Formula, System, Functional, Remark, Mean Bader charge of the interlayer's O atoms [e], Shortest O-Si distance [Å], Shortest O-Pd distance [Å]
Pd3Si-terminated Fe2P-type Pd2Si(0001) / 7.4 O atoms per nm² / Pd3Si2-terminated Fe2P-type Pd2Si(0001) junction, "listed from the bottom up, close-packed rows parallel, the two leads aligned", r2SCAN, an idealized interface; a lower structure may exist, -1.67, 1.60, 2.47